First-principles data

Compound & System & Method & Remark & Mean optical permittivity \\
\hline
P42/nmc-phase Hf₀.₅Zr₀.₅O₂ whose cation sites are 6.25% Al and whose O sites are 1.56% vacant, the vacancies compensating the dopant & εxx = εyy = 0% referred to the polar phase's (111) plane, this phase's own lowest-energy orientation, one SQS realization, Hf₁₅Zr₁₅Al₂O₆₃ & DFT (r2SCAN) & not checked against measurements; the tetragonal cell is distorted, and is tetragonal only on average & 4.74 \\